gas-phase reaction PdCp(allyl) + HF → Pd(allyl)F + CpH by PBE0-D3(BJ) (remark: not checked against measurements; the saddle lies below the separated products; the barrier from the reactants' complex may be much higher) → one-step activation enthalpy at 298 K relative to the separated reactants 33.0 kJ/mol, activation entropy ΔS‡ at 298 K and 1 bar, elementary step, referenced to the isolated reactants -139 J/(mol K)
IGZO (InGaZnO<sub>4</sub>) (No. 10), In<sub>i</sub>, chemically ordered cations, lowest-energy relaxed structure in each charge state by DFT-r2SCAN (remark: not checked against measurements) → relaxation volume in charge state +3 with the Fermi level at the valence band maximum 31.8 Å³, relaxation volume for q = +3, E<sub>F</sub> at the CBM 41.3 Å³, dE_f/dε_∥ ((001) biaxial strain, tension positive, charge state +3, E<sub>F</sub> = E<sub>VBM</sub>) 191 meV/%, strain coefficient of the formation energy for uniaxial stress along [100], tension positive, charge state q = +3, E<sub>F</sub> = VBM 4 meV/%
aqueous cleavage of the Ge-Cl bond of Ge(OH)3-Cl by HF with H3O⁺, 3 extra explicit H2O, [preassociated etchant] = 1 M, associative mechanism by B3LYP-D4/C-PCM (remark: this method missed its lab check) → Gibbs free energy at 25 °C of the upper point relative to the lower point (points taken from the ωB97M-V barrier) 43.3 kJ/mol
amorphous In2O3, O atom (neighbours In at 2.11 Å (which has 6 O), In at 2.11 Å (6 O), In at 2.16 Å (6 O), In at 2.35 Å (6 O)), defect-free, quenched sample 4 by HSE06 ΔSCF on r2SCAN geometries (remark: not checked against measurements; a learned potential made the glass) → O 1s chemical shift in binding energy, referenced to the average of all O sites in the defect-free film 0.05 eV
boron nitride (BN) (No. 216), As<sub>i</sub>, charge state -1, free-carrier scattering neglected, defect concentration 1 × 10²⁰ cm⁻³ by HSE06 (partly with r2SCAN force constants) + T-matrix and Boltzmann transport (remark: the same calculation in r2SCAN missed its lab check on dopants that give free carriers; the defect's scattering is probably a little low; from a small supercell, whose images affect the defect strongly) → κ<sub>lat</sub> at room temperature with defect-induced IFC changes alone (defect mass set to zero) 371 W/mK
the fcc Cu(111) / 4 atomic planes of rock-salt TaN(001) / fcc Cu(111) junction, listed from the bottom up, matched at 5:3:5 surface cells, strained by up to 2.8%, each crystal's close-packed rows turned from the last one's by 14° then 14°, the two leads aligned by DFT-PBEsol (remark: the same calculation in r2SCAN missed its lab check; an idealized interface) → adhesion energy between the TaN and the upper Cu 2.31 J/m^2
substrate-free Hf<sub>0.5</sub>Zr<sub>0.5</sub>O<sub>2</sub> film with a thickness of 6 cation layers, cut parallel to the (001) plane of the polar Pca21 crystal, polar axis c, Hf and Zr in alternate planes, 1×2 cell, with 2 × (OH⁻ added on the positive face and H⁺ added on the negative face), doped with 2 La for Hf and 1 O vacancy per 53 Å² cell, dopants in the middle layers by one-shot HSE06 on r2SCAN+rVV10 orbitals and geometries (remark: not checked against measurements; the doped film is only metastable; sensitive to the arrangement of H; the k-mesh can miss a band edge) → ionization energy at the positive polar face 7.52 eV, ionization energy of the negative polar surface 6.65 eV, electron affinity (positive polarization face) 2.24 eV, EA (negative polar face) 1.37 eV, calculated E<sub>gap</sub> (counting any surface states) 5.28 eV
atomic Cl adsorbed on bare anatase TiO2(001), adsorbate density 0.78 nm^-2 by r2SCAN+rVV10 (remark: the real surface's reconstruction is left out; a bond of the surface opens) → net Bader charge of the adsorbate -0.63 e, vacuum level shift upon adsorption 0.70 eV, size of the Hirshfeld-partitioned spin moment on the adsorbed species 0.00 Bohr magnetons
the gas-phase dissociative electron attachment e⁻ + MgBr → Mg + Br⁻ by r2SCAN-D4//ωB97X-D3(BJ) (remark: not checked against measurements) → thermodynamic threshold energy at 0 K -0.36 eV
one vanadium atom on an unsupported 1H-WS<sub>2</sub> monolayer with two neighbouring sulfur vacancies on the upper side by r2SCAN+rVV10 (remark: not checked against measurements) → through-sheet diffusion barrier from above, starting at the landing site 3.25 eV, energy barrier for penetration through the sheet from below, measured from the landing site 1.61 eV
bare Ru(0001) surface, reaction Hf(NEtMe)4 → Hf(NEtMe)3* + NEtMe* (Hf(NEtMe)4 = tetrakis(ethylmethylamido)hafnium) at a full inhibitor layer of bis(dimethylamino)dimethylsilane (bound by SiMe2(NMe2)2 → SiC6H17N2* + ½ H2; 1.9 per nm²), less one molecule per cell,, A = 1.57 nm² per cell by optB88-vdW//r2SCAN+rVV10 (remark: not checked against measurements) → reaction energy with the products still adsorbed, referenced to the separated reactants -0.54 eV
amorphous phase of In-Ga-Zn-O with 4:2:3 cation stoichiometry, O atom (bonded to 1 In and 2 Ga at 1.83 to 2.15 Å), melt-quench model no. 1, without defects by r2SCAN with semicore states (remark: such values missed their lab check; a learned potential made the glass) → C_Q(¹⁷O) -2.95 MHz
elementary step RuH<sub>2</sub>(PF<sub>3</sub>)* → RuH<sub>2</sub>* + PF<sub>3</sub>* on the Ru/Si-terminated (110) surface of RuSi in the CsCl structure type by optB88-vdW//rev-vdW-DF2 (remark: this method puts whole depositions too far uphill) → reaction energy with each species adsorbed separately 0.18 eV
interstitial Ru in a-Si:H with 10 at.% H, mean of per-cell minimum-energy sites by HSE06 on r2SCAN geometries (remark: not checked against measurements; a learned potential made the glass; an electronic state is unsure) → acceptor level (0/−) above E<sub>v</sub> 0.93 eV
bcc tungsten (110) junction with an approximately 10 Å thick melt-quenched W<sub>5</sub>Si<sub>3</sub> film at the interface, lowest-E of 3 small models, layers in order from the bottom up, parallel close-packed rows by PBEsol+SOC + Landauer transport (remark: the same calculation in r2SCAN missed its lab check on sharp joins of pure metals; a learned potential made the glass; the film has at least partly crystallized) → resistance-area product 3.45 fΩ m², mean electron reflectivity 71.9 %, Landauer conductance per unit area 0.2087 ×10¹⁵ S/m²
chlorine loss from adsorbed SiClF (SiClF* → SiF* + Cl*) on the Ni/Si-terminated NiSi(010) slab with bulk axes b < a < c by RPBE//rev-vdW-DF2 (remark: the surface itself rearranges) → E<sub>TS</sub> − E<sub>IS</sub>, with the adsorbed reactant as initial state 0.43 eV